Simulation summary

a freestanding (011)-oriented HfO₂ thin film 8 cation layers thick, cut from the ferroelectric orthorhombic Pca2_1 phase (bulk P along [001], H₂O surface density of 3 per 37 Å² on each of the two faces) was studied in PBEsol on r2SCAN+rVV10 geometries (remark: the same calculation in r2SCAN+rVV10 missed its lab check; includes the effect of the field from its faces' net charge; rough, as the bare film leaves this phase), where its ΔE per adsorbed H₂O with respect to the clean film (negative when adsorption is favored) equals -1.097 eV.
ordinary Al–O bond in the vicinity of the interface of amorphous Al₂O₃ on amorphous SiO₂ (0.6 Å into the amorphous Al2O3 from interface 1, total charge 0, reaction: Al-O + H2 → Al-H + H-O) was studied in DFT-r2SCAN (remark: one path at one site in one model; only H's modes are counted, with one too many at the saddle; not checked against measurements), where its forward-barrier shift from zero-point motion with hydrogen equals 0.007 eV, its ΔE_ZPE‡ (forward, D) equals 0.005 eV, its ΔZPE‡_rev (H) equals -0.103 eV, its zero-point vibrational energy correction to the reverse activation barrier, deuterium isotope equals -0.073 eV, its ΔE_ZPE (reaction, H) equals 0.109 eV and its ZPE correction to the reaction energy (D) equals 0.077 eV.
Within transition-state theory on ωB97M-V//r2SCAN+rVV10, the reaction APTES → SiC9H23NO3* (in which the surface's N-Si bond parts; APTES = (3-aminopropyl)triethoxysilane) on a-Si₃N₄ surface bearing 4.3 NH₂ groups and 4.3 NH groups per nm² (1.16 nm² slab cell, gas phase at 10 Pa) (remark: r2SCAN+rVV10 missed its lab check on sticking probabilities; crowded by its periodic images; its edge-sharing tetrahedra may be unusually reactive; one patch of a glass that a learned potential made; the slab has a lower form; with estimated vibrations) is found to have an Arrhenius activation energy at 250 °C, relative to the adsorbed state of 1.52 eV, a log10[k(250 °C)/s⁻¹] for the adsorbed precursor state reacting of -0.2 and a log10 of the site-normalised forward rate (s⁻¹) at 250 °C, reverse step neglected of -4.1.
polar orthorhombic (Pca21) ZrO₂ with Mg on 3.12% of the cation sites and compensating vacancies on 1.56% of the O sites (biaxially strained (-3%) (001) film, single Zr₃₁MgO₆₃ SQS, coherent polarization reversal, O-crossing path through Pbcm (cation planes traversed)) was studied in r2SCAN+rVV10 (remark: this method missed its lab check; real films switch at far lower fields), where its intrinsic coercive field from max. dE/dP along the path, forward switching equals 14.6 MV/cm and its homogeneous-switching coercive field from the path's steepest slope, backward equals 15.4 MV/cm.
Within harmonic transition-state theory on r2SCAN+rVV10//rev-vdW-DF2, Co(CH₂CHCH₂)* → Co(CH₂CHCH)* + H* on Co(0001) (remark: the same calculation in rev-vdW-DF2 missed its lab check on barriers) is found to have a log10 of the forward rate coefficient in s⁻¹ at 200 °C of 7.5, a log10 of the forward rate coefficient in s⁻¹ at 300 °C of 8.6, a log10 of the forward rate coefficient in s⁻¹ at 400 °C of 9.3 and a log10 of the backward rate constant in site⁻¹ s⁻¹ at 300 °C and unit coverages of 5.8.
Within r2SCAN on r2SCAN+rVV10 geometries, a C atom (bonded to 3 F and C) of intact adsorbed CF3COOH on bare Cu(111) slab (adsorbed at an areal density of 1.14/nm²) (remark: a charge-transfer final state, so the main line may lie higher) is found to have a Bader charge on C in the core-hole state, including the charge of the hole of 0.86 e and a ΔN_Bader of the adsorbate (core-hole state minus ground state, overestimates charge transfer) of 0.76.
Within HSE06 on r2SCAN geometries, an In atom (bonded to 5 O; to 4 O without the defect; 2.79 Å from the defect) at interstitial H (charge -1; as a hydroxyl; nearest metals Ga at 2.4 Å, Zn at 2.6 Å, In at 2.8 Å, Zn at 3.3 Å and Zn at 3.4 Å) in underdense amorphous InGaZnO₄ of density 4.75 g/cm³ (remark: such values missed their lab check, which had only other elements; a learned potential made the glass; metals trap two of the electrons, and in HSE06 such forms are almost never as stable as charge +1; includes a lasting rearrangement of the glass) is found to have an indium-115 quadrupolar coupling C_Q of 320 MHz.
Within rev-vdW-DF2//r2SCAN+rVV10, the reaction Hf* + 4 F* + 4 HBr(g) → Hf vacancy + HfBr4(g) + 4 HF(g) at a top Hf atom (originally bonded to 6 F) on HfF4(100) (1.52 nm² cell) (remark: r2SCAN+rVV10 missed its lab check on which materials etch) is found to have a total reaction energy per atom removed of 3.56 eV.
The C–vacancy complex in W [#229] (C at a site neighboring 5 W) was studied in DFT-r2SCAN (remark: rough, from a coarse k-mesh), where its trace of the relaxation volume tensor equals -2.9 Å³.
One NO molecule in organosilicate glass (SiCOH) with one methyl group to three Si (modelled as Si30C10O55H30) (at one cell's lowest site, centred 2.87 Å from the nearest atom of the undisturbed glass, closest contact O to H 2.79 Å) was studied in r2SCAN+rVV10 (remark: not checked against measurements; the glass is a bond-switching model; the search can miss sites where the gas takes an electron or reacts), where its binding energy of the dissolved species in the host (free gas as zero, negative if bound) equals -0.30 eV and its zero-point energy correction to the solution energy equals 0.02 eV.
Within DFT-r2SCAN, an In atom (with a share of the trapped electrons; neighbours O at 2.09, 2.13, 2.24, 2.30 and 2.48 Å; nearest metal In at 2.82 Å; 5.06 Å from the defect) at interstitial H (charge -1; as a hydroxyl; nearest metals In at 2.4 Å, In at 2.6 Å, In at 2.6 Å, In at 2.9 Å and In at 3.0 Å) in In-Zn-O in the amorphous phase (In:Zn at. ratio 5:1) (remark: a learned potential made the glass; it may ionize in a larger cell; metals trap two of the electrons, and in HSE06 such forms are almost never as stable as charge +1; includes a lasting rearrangement of the glass) is found to have a number of s electrons gained within the atom's sphere on introducing the defect of 0.06.
Within PBEsol ΔSCF on HSE06 geometries, a Si atom (bonded to 4 O at 1.61 to 1.65 Å; 5.0 Å into the amorphous SiO2 from the interface) in a stack of structural model 2 of the SiO₂ film on Si₃N₄ (remark: atoms' shifts narrowly missed their lab check; one small model of the interface; the frozen core made Si's shifts 12% too large in test molecules; includes this model's interface dipole) is found to have a silicon 2p binding energy minus its average over the interior of the amorphous Si₃N₄ layer of 1.79 eV, an initial-state (IS) term of the Si 2p core-level shift (CLS) with the mean line inside the amorphous Si₃N₄ taken as zero of 0.83 eV and a screening contribution to the Si 2p binding energy shift relative to the average in the amorphous Si₃N₄ interior of 0.96 eV.
the reaction Si2H6* + Cl* → SiH3SiH2* + HCl* on Si-terminated TiSi(210) (axes b < c < a) was studied in optB88-vdW//rev-vdW-DF2 (remark: not checked against measurements; an adsorbate has partly split), where its ΔE of reaction with adsorbates at infinite separation equals 1.04 eV.
AlMe2Cl adsorbed on bare monoclinic ZrO2(-111) (intact molecule, surface coverage 0.75 nm^-2) was studied in r2SCAN+rVV10, where its surface deformation energy equals 0.75 eV, its ΔE_def of the adsorbate equals 0.89 eV, its adsorbate-surface interaction energy relative to the deformed fragments equals -4.48 eV and its nonlocal correlation contribution to the adsorption energy (dispersion) equals -0.41 eV.
Cu4 adsorbed on single-layer 1T-HfS₂ (most stable flat-lying geometry) was studied in r2SCAN+rVV10 (remark: the flat form isn't level), where its shortest Cu-Cu bond length in the cluster equals 2.32 Å, its min. distance to a surface sulfur atom equals 2.19 Å, its net Bader charge of the cluster equals 1.00 e, its net spin magnetization of the cluster by Hirshfeld partitioning equals 0.0 μB and its cluster–support adhesion energy, E_adh (gas-phase cluster fixed in the adsorbed geometry as reference, positive for binding) equals 3.94 eV.
The reaction [C2H3O2]* + Ru(chd)(CO)3 → [C2H3O2]Ru(chd)(CO)2* + CO (Ru(chd)(CO)3 = tricarbonyl(1,3-cyclohexadiene)ruthenium) at a full inhibitor layer of acetic acid (bound by AcOH → C2H3O2* + ½ H2; 7.6 per nm²), less one molecule per cell, on bare Ru(0001) (1.57 nm² cell, gas at 10 Pa) was studied in transition-state theory on optB88-vdW//r2SCAN+rVV10 (remark: not checked against measurements; from a constrained structure, not a true saddle; with estimated vibrations), where its log10[k(250 °C)/s⁻¹] for the adsorbed precursor state reacting equals -11.2.
Within transition-state theory with Eckart tunneling on ωB97M-V//ωB97X-D3(BJ), the gas-phase silylation NbF5 + SiHCl3 → Nb(SiCl3)F4 + HF (remark: not checked against measurements) is found to have a log10 of the ratio of reaction rate to collision rate at 100 °C in the high-pressure limit of -29.7, a log10 of the ratio of reaction rate to collision rate at 200 °C in the high-pressure limit of -24.6, a log10 of the ratio of reaction rate to collision rate at 300 °C in the high-pressure limit of -21.2 and a log10 of the ratio of reaction rate to collision rate at 400 °C in the high-pressure limit of -18.8.
polar orthorhombic (Pca21) Hf0.5Zr0.5O2 with La on 3.12% of the cation sites and Ta on 3.12% of the cation sites (stress-free, one quasi-random Hf15Zr15LaTaO64 cell, uniform polarization reversal with the polar and spacer layers swapping roles) was studied in DFT-PBEsol (remark: not checked against measurements), where its relative energy of the reversed state (initial state = 0, dopants not redistributed) equals -0.4 meV per formula unit and its P_sp (half the switching charge along c) equals 53.3 μC/cm2.
The band of the bend of OH bonded to three La (mixed with the skeletal bend at OH bonded to three La; antisymmetric La-O stretch of OH bonded to three La; the 6th highest in wavenumber of 6 such; 10 modes per cell) on La₂O₃(0001) (hexagonal, hydroxylated, 10.0 OH/nm²) (1.2 nm² surface cell) was studied in DFT-PBEsol (remark: not checked against measurements; one of several forms of this termination; less sure, as it couples to atoms that were held), where its infrared intensity per cell for polarization perpendicular to the surface equals 42 km/mol.
Within PBEsol + Landauer transport, fcc-Rh(111)/Si/fcc-Rh(111) with an interfacial Si areal density of 7.1 nm⁻² (aligned leads with parallel close-packed rows, layers given bottom to top) (remark: the same calculation in r2SCAN missed its lab check on sharp joins of pure metals; an idealized interface) is found to have a RA product of 0.492 fΩ m², a mean electron reflectance of 51.6 % and a Landauer conductance per unit cross-sectional area of 1.049 ×10¹⁵ S/m².
Within r2SCAN+rVV10, a freestanding (112̄0)-oriented film of wurtzite ZnO (P63mc, 10 cation layers thick) (lateral cell dimensions optimized, as-cut areas used, no adsorbates) (remark: not checked against measurements) is found to have an interlayer separation Δz between cation planes 1 and 2 (plane 1 at the surface, two-face average) of 1.325 Å, an interlayer separation Δz between cation planes 2 and 3 (plane 1 at the surface, two-face average) of 1.683 Å, an interlayer separation Δz between cation planes 3 and 4 (plane 1 at the surface, two-face average) of 1.578 Å, an interlayer separation Δz between cation planes 4 and 5 (plane 1 at the surface, two-face average) of 1.626 Å and an interlayer separation Δz between cation planes 5 and 6 (plane 1 at the surface, two-face average) of 1.595 Å.
ideal flat Si-terminated IrSi(100) surface in the MnP-type phase, free of adsorbates (slab cut with (Ir) as the second layer, 1.00 Å beneath the top one, primitive surface mesh) was studied in DFT-r2SCAN, where its change in the topmost interlayer distance, relative to its unrelaxed value equals -16.4 %.
the gas-phase dissociation IrCp(CO)(py)⁺ → IrCp(py) + CO⁺ (py: pyridine) was studied in ωB97M-V//ωB97X-D3(BJ) (remark: not checked against measurements), where its dissociation energy at 0 K equals 9.40 eV.
Within transition-state theory on r2SCAN+rVV10, tricarbonyl(trimethylenemethane)ruthenium adsorbed on a full inhibitor layer of benzotriazole (bound by benzotriazole → C6H4N3* + ½ H2; 5.0 per nm²), less one molecule per cell, on bare TiN(100) slab (1.78 nm² slab cell, gas phase at 10 Pa) (remark: not checked against measurements; with estimated vibrations) is found to have a log10 θ_eq of the intact molecule at 250 °C, neglecting reactions of -10.2.